Calculated properties

HfMoGe in Pnma, +0.5% biaxial strain parallel to (010) | DFT (r2SCAN) | largest Mo–ligand distance in the first coordination shell: 2.752 Å | out-of-plane strain ε_⊥ for the (010) orientation: -0.574 %
ZrMo2O8 in Pmn21, -2% uniaxial strain along [001] | DFT (r2SCAN) | largest Mo–ligand distance in the first coordination shell: 1.811 Å | average lateral strain: 0.636 %